At the MACE-MPA-0 (machine-learned potential) level, the ordered NiGe0.5Si0.5(010) surface (Pmc2_1) (16.9 Å thick film) shows a surface energy of 1.86 J/m².

According to HSE06 hybrid DFT, the ordered NbAs1.5P0.5(010) surface (Cm) (10.0 Å thick film) has a work function Φ of 4.51 eV.